Simulation summary

gaseous GeMe2(OMe), name: methoxodimethylgermanium; ωB97M-V without VV10//ωB97X-D3(BJ); dipole moment: 1.34 D
hydrogen-terminated Si(001) 2×1 surface, band of the rock of SiH2 bonded to two Si (the lower in wavenumber of 2 such; one mode per cell) at the reacting site before the step H* + H* → H2(g) (with both atoms from the first of two neighbouring top atoms that aren't dimerised (SiH-H and SiH-H); each site atom also has an outer H), lateral cell size 2.4 nm²; rev-vdW-DF2 (remark: less sure, as it couples to atoms that were held); vibrational frequency in the harmonic approximation: 368 cm^-1
an O vacancy in amorphous Ga-Zn oxide (Ga:Zn = 2:1), 32 sampled sites that can trap electrons, Fermi level at the conduction band minimum; DFT (r2SCAN) (remark: a learned potential made the glass; not checked against measurements); proportion of sites with a stable charge of 0: 75 %; proportion of sites with a stable charge of +2: 25 %
hydroxylated α-Al2O3(0001) with a bridging OH density of 15.3 nm⁻², band of the O-H stretch of hydrogen-bonded OH bonded to two Al (the lower in wavenumber of 2 such; one mode per cell) at the reacting site after the step O-H* + SiMe3(NMe2) → O-SiMe3* + HNMe2, lateral cell size 1.4 nm²; rev-vdW-DF2 (remark: the product may have lower forms); average length of the stretching bonds: 0.976 Å
hydroxylated monoclinic HfO2(-111), with 2.3 terminal OH and 2.3 bridging OH per nm², surface O atom (bonded to 3 Hf; 1.3 Å below the surface's top heavy atom; one of 3 alike); PBEsol ΔSCF on r2SCAN+rVV10 geometries (remark: its lab check passed, but had no case like this); O 1s binding energy (referenced to the vacuum level, calibrated to one measured line): 534.90 eV; ΔBE(O 1s) vs. the substrate peak: -0.45 eV
a shorted capacitor of polar (Pca21) Hf0.5Zr0.5O2 (001) between W(110) electrodes, 8 cation planes thick, ordered alloy, bcc W strained to fit the film, abrupt single-domain model, polarization counted from cubic fluorite, with Ti in place of all the outermost cations at its top interface, polarized toward the top interface; PBEsol on r2SCAN+rVV10 geometries (remark: not checked against measurements); normal component of the electric field within the film (negative if directed against the polarisation): 1.4 MV/cm
zinc-blende Si0.5Ge0.5, nearest-neighbor V_Si–H_i pair, an ordered alloy, charge 0, spin 1/2, about Cs symmetry, nucleus: Ge with 3 Si at 2.39 to 2.40 Å, with the most spin; r2SCAN on HSE06 geometries; Voronoi spin population of the atom: 0.402 electrons
scission of surface-bound Co(PF2)(PF3) into surface-bound Co(PF2) and PF3 on the Al/Co termination of CoAl(110); harmonic transition-state theory on r2SCAN+rVV10//rev-vdW-DF2 (remark: the same calculation in rev-vdW-DF2 missed its lab check on barriers; the energy of spin polarization is rev-vdW-DF2's; the saddle has no imaginary mode on a rigid slab; may be too high, as its change with spin is borrowed; an earlier saddle may be higher; the slab's lower magnetic state isn't used); log10 of the site-normalized backward rate constant in s⁻¹ at unit coverages, 300 °C: 10.4
breaking of the Sc-N bond in a cluster model of ScN, Sc(OH)2(H2O)-NHSc(OH)2(H2O), on reaction with HCl in the aqueous phase, route starting with metal binding of the new group, in 1 M pre-associated etchant with 3 extra explicit solvent waters; B3LYP-D4/C-PCM (remark: this method missed its lab check; the metal has fewer neighbors than in many solids, so may react far more easily than its film; the metal may hold too few waters; ωB97M-V's barriers on metals are below measured ones; forms with a further bridge, which can be much lower, were left out); rise in G at 25 °C evaluated between the same two points as the ωB97M-V barrier: 59.8 kJ mol⁻¹
SiC (silicon carbide) (#186), (10-10) surface plane, 4H polytype, 16.0 Å slab, relaxed in the 1×1 cell, cut between atomic planes 0.89 Å apart, with Si and C outermost on both sides, for the C atom 0.63 Å below the outermost atom; DFT (r2SCAN); outward displacement from the ideal bulk position: 0.14 Å; in-plane displacement from the bulk position: 0.13 Å; Bader charge: -2.68 e; shortest C-Si interatomic distance: 1.856 Å
AlN(10-10), with one NH2 on each top Al and one H on each top N, reaction N-H* + AlBr3 → N-AlBr2* + HBr (first ligand exchange), 0.93 nm² cell; ωB97M-V//r2SCAN+rVV10 (remark: not checked against measurements); reactant adsorption energy (negative if bound): -2.44 eV; reaction energy ΔE, separated reactants → separated products: -1.14 eV; energy of the separated products relative to the separated reactants, at the best site found: -1.63 eV; reaction energy from separated reactants to adsorbed products, before desorption: -2.49 eV; desorption energy of the gaseous product: 1.36 eV
C at the coherent interface of Cu(111) with two sheets of h-BN, one solute atom per 0.66 nm², matched at 1:1 surface cells, rotated by 0°, BN strained by 0.7% and 0.7%; r2SCAN+rVV10 (remark: the same calculation in r2SCAN missed its lab check; an idealized interface, with no sites tried inside the BN; may not be fully relaxed); change in ideal work of separation per segregant atom, Rice-Wang thermodynamic model, segregant on the Cu fracture surface (negative if embrittling): -0.02 eV; Δ(2γ_int), solute on the Cu fracture surface: 0.00 J m-2
Ta2N (P-3m1), randomly placed Al atoms on Ta sites, 3.0 per 100 lattice sites, or 5% of the Ta sites, atoms at rest, averaged over directions; r2SCAN + Kubo-Greenwood on PBEsol geometries (remark: not checked against measurements); ρ_res: 26.5 uOhm cm; residual resistivity per unit defect concentration: 8.7 μΩ cm per % of sites
the gas-phase ion-pair formation e⁻ + CH2=C=O → CH2C⁺ + O⁻ + e⁻, parent molecule: ketene; r2SCAN-D4//ωB97X-D3(BJ) (remark: not checked against measurements); thermochemical onset at 0 K: 17.23 eV
amorphous In-Ga-Zn oxide (In:Ga:Zn = 1:1:4), In atom (with a share of the trapped electrons; neighbours O at 2.10, 2.11, 2.13 and 2.25 Å; nearest metal Zn at 2.63 Å; 2.04 Å from the defect) at an O vacancy holding one H (charge -1; as H on metal; the missing O was bonded to 1 In and 3 Zn; nearest metals Zn at 1.6 Å, Zn at 1.8 Å, In at 2.0 Å, Zn at 2.1 Å and Zn at 3.5 Å); DFT (r2SCAN) (remark: not checked against measurements; a learned potential made the glass; it may ionize in a larger cell; metals trap two of the electrons, and in HSE06 such forms are almost never as stable as charge +1; without the cell's charged background, about 0.2 eV higher per unit of positive charge; with the core hole its sign may differ); In 1s binding energy shift without final-state effects, relative to the In average in the defect-free film: -0.19 eV; initial-state In 1s core-level binding energy shift relative to the same atom in the defect-free structure: 0.23 eV
a-In-Ga-Zn-O (In:Ga:Zn = 2:1:1) containing an Cl_i defect, at a site where it rests at charge -1 as a chloride ion, with Cl bonded to Zn at 2.31 Å, In at 2.71 Å, In at 2.88 Å, In at 2.98 Å, Fermi level at the conduction band minimum, against ½Cl2; hybrid DFT (HSE06) (remark: a learned potential made the glass; not checked against measurements; one site in one model); ΔE_f (charge -1): -1.41 eV
a-Si3N4 slab terminated by NH2 (4.3 nm⁻²) and NH (4.3 nm⁻²), reaction Hf(NEtMe)4 → HfC12H32N4* (in which the surface's N-Si bond parts; Hf(NEtMe)4 = tetrakis(ethylmethylamido)hafnium), surface cell area 2.33 nm², p = 10 Pa; transition-state theory on optB88-vdW//r2SCAN+rVV10 (remark: r2SCAN+rVV10 missed its lab check on sticking probabilities; its edge-sharing tetrahedra may be unusually reactive; one patch of a glass that a learned potential made; other bonds change too; the slab has a lower form; with estimated vibrations); log10 of the site-normalised net rate (s⁻¹) at 150 °C, parallel reactions not considered: -6.0; log10 of the site-normalised net rate (s⁻¹) at 250 °C, parallel reactions not considered: -5.8; log10 of the site-normalised net rate (s⁻¹) at 350 °C, parallel reactions not considered: -5.7; log10 of the site-normalised net rate (s⁻¹) at 450 °C, parallel reactions not considered: -5.5
amorphous SiO2 with 4.1 OH/nm², reaction O-SiHMe(OEt)* + H2O → O-SiHMe(OH)* + EtOH (co-reactant's ligand exchange; following O-H* + SiHMe(OEt)2 → O-SiHMe(OEt)* + EtOH; the grafted Si is bonded to one O of the surface), 1.45 nm² slab cell; rev-vdW-DF2//r2SCAN+rVV10 (remark: not checked against measurements; one patch of a glass that a learned potential made); reactant adsorption energy (negative if bound): -0.45 eV; reaction energy ΔE, separated reactants → separated products: 0.27 eV; energy of the separated products relative to the separated reactants, at the best site found: 0.21 eV; reaction energy from separated reactants to adsorbed products, before desorption: -0.15 eV; desorption energy of the gaseous product: 0.42 eV
vacuum-separated Hf0.5Zr0.5O2 (110) slab containing 2 cation planes and constructed from the tetragonal structure (space group P42/nmc), Miller indices referred to a 3.6 × 3.6 × 5.2 Å cell, alternating Hf and Zr planes, 2 H2O adsorbed per 26 Å² cell on each surface; LDA on r2SCAN+rVV10 geometries (remark: the same calculation in r2SCAN+rVV10 missed its lab check); specific surface energy (mean of both faces, relative to the crystal and free H2O at 0 K): -0.6 J m-2
CoSi (cobalt monosilicide) (#198), (110) surface plane, outer planes as cut: Co/CoSi/Si/Si at depths of 0.0/0.7/1.2/1.6 Å; r2SCAN+rVV10//rev-vdW-DF2 (remark: not checked against measurements); specific surface energy: 2.9 J m-2
anatase TiO2 (I41/amd), Sn on Ti's site, with the pure elements as reservoirs; rev-vdW-DF2 with HSE06 band edges (remark: not checked against measurements); ΔH_f (E_F = E_VBM + E_g/2): 4.96 eV; defect charge state q (E_F at midgap): 0.00 e
gas-phase electron-impact dissociative ionization Mo(CO)3(PF3) + e⁻ → CO⁺ + Mo(CO)2(PF3) + 2e⁻; PBE0-D3(BJ)//ωB97X-D3(BJ) (remark: not checked against measurements); thermochemical onset at 0 K: 15.68 eV
surface reaction CH3C(O)2CHC(CH3)O(ads) + O(ads) → CH3C(O)2CHC(CH2)O(ads) + OH(ads) on Mo(111); optB88-vdW//rev-vdW-DF2 (remark: not checked against measurements); surface reaction energy ΔE, each adsorbate in its own cell: 0.24 eV
clean NiSi(010) (Pnma setting, b the shortest axis), surface Ni atom (bonded to 4 Si, and to Cl of the adsorbate; 0.2 Å above the adsorbate-free surface's top heavy atom; one of 2 alike) beside reacted WOCl4 (split into Cl3OW (on Ni and Si) and Cl (on Si)), adsorbed at a surface density of 0.89 × 10¹⁴ per cm²; r2SCAN ΔSCF on r2SCAN+rVV10 geometries (remark: its lab check passed, but had no case like this; the thin slab distorts; the surface is metastable, as it has a lower form; other products may be lower); ΔBE(Ni 2p3/2) vs. the substrate peak: -0.93 eV; Ni 2p3/2 XPS shift due to initial-state effects, measured from the substrate's own peak: -0.84 eV; relaxation contribution to the Ni 2p3/2 chemical shift with respect to the substrate peak: -0.09 eV